Simulation summary

PtCp adsorbed on Si-terminated PtSi(011) (axes b < a < c) / rev-vdW-DF2 / minimum bond length from adsorbed-species platinum to surface silicon 2.35 Å / shortest bond from adsorbate Pt to surface Pt 2.83 Å / minimum bond length from adsorbed-species carbon to surface silicon 1.99 Å / longest C-C bond length in the adsorbate 1.57 Å / largest Pt-C bond length inside the adsorbate 2.32 Å